DFT results

| Crystal | Space group | Case | Method | Remark | Result |
|---|---|---|---|---|---|
| trigonal Ba1 Bi1 O6 Ru1 | P312 | - | r²SCAN and HSE06 | - | largest shear thickness coupling k2 2.3 %; largest clamped film e31f 0.56 C/m²; largest harvesting figure 1.9 GPa |
| orthorhombic Al1 Sc1 Se5 Sr2 | Cmc21 | conduction electrons | HSE06 with spin–orbit coupling | - | Seebeck coefficient at 600 K (doping 1e+18 per cm³) -537 μV/K; Seebeck coefficient at 600 K (doping 1e+19 per cm³) -341 μV/K; Seebeck coefficient at 600 K (doping 1e+20 per cm³) -160 μV/K; Seebeck coefficient at 600 K (doping 1e+21 per cm³) -32 μV/K |
| tetragonal Ag1 Cu1 O4 Sr2 | P4/mmm | - | r2SCAN | - | vibrational free energy (50 K) 45 meV/atom; vibrational free energy (100 K) 43 meV/atom; vibrational free energy (200 K) 29 meV/atom; vibrational free energy (298 K) 7 meV/atom; vibrational free energy (600 K) -104 meV/atom; vibrational free energy (1000 K) -308 meV/atom |
| orthorhombic Pd1 Sr1 | Cmcm | conduction electrons | r²SCAN with spin–orbit coupling | The undoped crystal's own electrons and holes change the coefficient by 10 μV/K or more up to 10²⁰ per cm³ at 300 K, up to 10²¹ at 600 K and up to 10²¹ at 900 K, and the second set's often at heavier doping and lower temperature too. Those values hang on the overlap, and on giving electrons and holes the same relaxation time | Seebeck coefficient at 600 K (doping 1e+18 per cm³) -14 μV/K; Seebeck coefficient at 600 K (doping 1e+19 per cm³) -15 μV/K; Seebeck coefficient at 600 K (doping 1e+20 per cm³) -21 μV/K; Seebeck coefficient at 600 K (doping 1e+21 per cm³) -46 μV/K |